Compound  observed  Theory  Polycrystalline shear modulus in the Voigt-Reuss-Hill approximation [GPa]  VRH Young's modulus [GPa]  Stiffness matrix element C11 [GPa]  Stiffness matrix element C12 [GPa]  Stiffness matrix element C44 [GPa]
alpha-CO  C11 2.41 GPa (α, 61 K, ultrasonic), C12 1.44 GPa (α, 61 K, ultrasonic)  r²SCAN+rVV10  1.94  5.14  5.83  4.33  3.60